[AM05] rhombohedral TiNbC₂ (R3̄m, No. 166): density of states within about 0.2 eV of the Fermi energy = 0.321 states/eV per atom, Fermi-surface average of vF = 6.076 10⁵ m/s
[PBE+D3(BJ)] trigonal ordered ZrS₁.₅Te₀.₅ (P3m1, No. 156): crystallographic density Dx = 4.744 g/cm^3, mean distance to the closest neighbouring atom = 2.610 angstrom, lattice parameter a = 3.683 angstrom, unit-cell edge length c = 12.10 angstrom, mean distance d_avg of the 6 nearest atoms from the Zr site = 2.643 angstrom
[MACE-MPA-0 (machine-learned potential)] Fe2RhPd3Ni2 (Pmmm): formation energy from the elements = -0.05 eV per atom
[HSE06@PBE] trigonal ordered AlSe₀.₇₅S₀.₂₅ (P3m1, No. 156), under biaxial strain of +1.5% in the (0001) plane: calculated bandgap = 1.84 eV
[PBEsol] rhombohedral CrGaO₃ (R32, No. 155), under biaxial strain of +1.5% in the (0001) plane: lattice parameter a = 5.072 angstrom, unit-cell edge length c = 13.14 angstrom, crystallographic density Dx = 5.779 g/cm^3, mean distance to the closest neighbouring atom = 1.960 angstrom, smallest first-neighbour distance of oxygen = 1.951 angstrom, d_max from O to its first coordination shell = 2.073 angstrom
[GW (G0W0 from PBE)] wurtzite SiC, under biaxial strain of +1.6% in the (101̄0) plane: calculated bandgap = 3.00 eV; vs measured: unstrained SiC (2H, P63mc): band gap 3.2 eV
[PW91] orthorhombic MnPdCoNi₅ (Pmm2, No. 25): formation energy from the elements = -0.01 eV per atom
[mBJ] Zr3Sn3N8 (R3): calculated bandgap = 2.04 eV
[rev-vdW-DF2] monoclinic Sn₃CdS₄ (C2/m, No. 12): formation energy from the elements = -0.55 eV per atom
[LAK] cubic spinel CdIn₂O₄: electron effective mass = 0.21 m0
[SevenNet-0 (machine-learned potential)] monoclinic TiMoCN (Cm, No. 8), under biaxial strain of -1.2% in the (001) plane: volume = 10.8 Å^3/atom
[LDA] cubic double perovskite Ba₂YNbO₆ (remark: doubtful): mh* (harmonic average over directions) = 1.373 m0
[PBE] alpha′-Ag3In (Pm-3m) (remark: doubtful): density of states within about 0.2 eV of the Fermi energy = 0.316 states/eV per atom
[PBE+U] trigonal CaMgCoF₆ (P3̄1c, No. 163): max. atomic spin moment ms = 2.790 μ_B
[LDA] Cd2AsCl (R3m) (remark: doubtful: the cell is unstable against strain in DFT): modulus of rigidity (Hill average) = 9.29 GPa, isotropic Young's modulus in the Voigt–Reuss–Hill (VRH) scheme = 25.74 GPa, elastic stiffness constant C11 = 80.37 GPa, elastic stiffness constant C12 = 52.65 GPa, elastic stiffness constant C13 = 21.16 GPa, elastic stiffness constant C33 = 35.59 GPa
[r2SCAN] rhombohedral LiTaS₃ (R3c, No. 161) (remark: doubtful): εs = 74.3